Calculated properties

formula; space group; functional; remark; ΔE_f [eV per atom]
ordered FeS0.25Te0.75; P4mm, tetragonal; TPSS; doubtful: it includes the strain energy of another functional's geometry; -0.1